Simulation summary

gas-phase dissociative electron attachment e⁻ + ZnEt(OiPr) → ZnEt⁻ + OiPr by ωB97M-V//ωB97X-D3(BJ) (remark: not checked against measurements) => thermochemical threshold energy at 0 K 2.97 eV
gas-phase ion-pair formation e⁻ + Hf(CH2Ph)Cl3 → HfCl3⁻ + CH2Ph⁺ + e⁻ by B2GP-PLYP-D3(BJ)//ωB97X-D3(BJ) (remark: not checked against measurements) => thermochemical threshold energy at 0 K 8.94 eV
the gas-phase ion-pair formation e⁻ + Pt(acac)2 → Pt(acac)⁺ + acac⁻ + e⁻, acac: acetylacetonato by r2SCAN-D4//ωB97X-D3(BJ) (remark: not checked against measurements) => thermochemical threshold energy at 0 K 9.15 eV
the gas-phase dissociative electron attachment e⁻ + LaMeCl2 → LaCl2⁻ + CH3 by r2SCAN-D4//ωB97X-D3(BJ) (remark: not checked against measurements) => thermochemical threshold energy at 0 K 1.37 eV